Calculated properties

crystal; space group; method; volume per atom [Å³/atom]
FeAu2; I4/mmm, No. 139; r²SCAN; 16
VCu2Bi; P4/mmm, No. 123; r²SCAN+rVV10; 16
Hf2ON2; P1; HSE06; 13
NiTiSiO5; C2/m, No. 12; r²SCAN+U; 12
HgAuTe2; C2/m, No. 12; r²SCAN+rVV10; 27
YRu2O5; Pnma, No. 62; r²SCAN; 11
Ba2NbMoO6; I41/amd; r²SCAN; 14
nickel tellurite (NiTeO3); R-3, No. 148; r²SCAN+U; 15
ScSbF6; Pnma; r²SCAN+rVV10; 13
CuHf2O5; P-1, No. 2; r²SCAN; 11
GaP3N6; P21/c, No. 14; r²SCAN+rVV10; 11
BaRuI6; P-1, No. 2; r²SCAN; 48